- NbHf2FeO8 in Cmm2: DFT (r2SCAN) largest single-site spin moment (m_max) 4.143 μB
- CrBaNaF6 in P-31c: DFT (r2SCAN) largest single-site spin moment (m_max) 2.870 μB
- Ni4TiGeO8 in F-43m: DFT (PBEsol) (remark: not the ground state) largest single-site spin moment (m_max) 1.512 μB
- Cu2CrNb2O8 in C2/c: DFT (r2SCAN) largest single-site spin moment (m_max) 2.880 μB
- CaNiSi2O6 in C2/c, -2% uniaxial strain along [001]: DFT (PBE) largest single-site spin moment (m_max) 1.620 μB, energy relative to the unstrained structure 2.356 meV per atom, σ_uniaxial (tensile > 0) -3.110 GPa
- VMoS2Se2 in P-6m2: r2SCAN+rVV10 largest single-site spin moment (m_max) 1.077 μB
- KNaFeF4 in Fmm2: hybrid DFT (HSE06) largest single-site spin moment (m_max) 3.403 μB
- NiLiP2O7 in C2, under biaxial strain of -1.6% in the (100) plane: HSEsol largest single-site spin moment (m_max) 0.903 μB
- CoLi8O6 in P6_3cm: DFT (PBE) largest single-site spin moment (m_max) 2.985 μB
- FeVCl6, two-dimensional crystal: revPBE largest single-site spin moment (m_max) 3.830 μB
- NiMn3Te4 in C2/m: HSE03 largest single-site spin moment (m_max) 4.359 μB
- hexagonal FeCsF3: DFT (r2SCAN) largest single-site spin moment (m_max) 3.710 μB
- WVZr2Te8, two-dimensional crystal: DFT-LDA (remark: not the ground state; doubtful) largest single-site spin moment (m_max) 1.238 μB
- Ti3CoLa2O10 in I-4m2: DFT (r2SCAN) largest single-site spin moment (m_max) 2.720 μB
- cubic FeRbF3: SCAN (remark: not the ground state) largest single-site spin moment (m_max) 3.658 μB [experiment: ordered moment = 4.6 μB (for Fe)]
- monoclinic manganese(II) metavanadate: PBEsol+U largest single-site spin moment (m_max) 4.404 μB